Simulation summary

* baddeleyite-type HfO₂, Sr_{Hf}-Sn_{Hf} associate: PBE0 (remark: the host may rearrange around Sn_Hf–Sr_Hf(0)) metastable (0/-) thermodynamic transition level above the valence band edge 1.70 eV